First-principles data

## ordered CoGe<sub>0.5</sub>Si<sub>0.5</sub> (space group R3), Cu on the Ge site (Cu<sub>Ge</sub>) (site 2 of 2), substituted fraction x = 1/8
r2SCAN results
remark: doubtful
ΔE<sub>sub</sub>: 0.09 eV